First-principles data

With r2SCAN+rVV10, we obtain for Zn₇CuO₈ (P4/mmm, no. 123) a formation energy of -1.46 eV/atom.

With LDA, we obtain for Cd₂HgZn₂Te₅ (R3m, no. 160) (remark: doubtful: it includes the strain energy of another functional's geometry) a formation energy of -0.21 eV/atom.

Calculations on Pt₄Ni₃PdAu₄Al₄ (I4mm, no. 107) with PET-OMat-S (machine-learned potential) yield a formation energy of -0.50 eV/atom.

Calculations on In₄GaP₂Sb₃ (C2, no. 5) with PET-OMat-S (machine-learned potential) yield a formation energy of 0.09 eV/atom.

With r²SCAN, we obtain for Bi₂AsSe₂ (C2/m, no. 12) (remark: doubtful: it includes the strain energy of another functional's geometry) a formation energy of -0.28 eV/atom.

With r²SCAN, we obtain for LaPtSn₂Si (I4mm, no. 107) a formation energy of -0.73 eV/atom.

With HSE, we obtain for HgZn4Se2Te3 (R3m) a formation energy of -0.60 eV/atom.

With r²SCAN, we obtain for CsNaLaRuO6 (F-43m) a formation energy of -1.82 eV/atom.